[1-10]-axis Σ11 (113) symmetric tilt CSL boundary with boron solute atoms in body-centred cubic molybdenum, number of solute atoms per unit GB area = 1.01 nm⁻²
functional: r2SCAN
remark: this method missed its lab check
E_seg at the most stable site (reference: most stable site in bulk Mo, negative = bound): -3.75 eV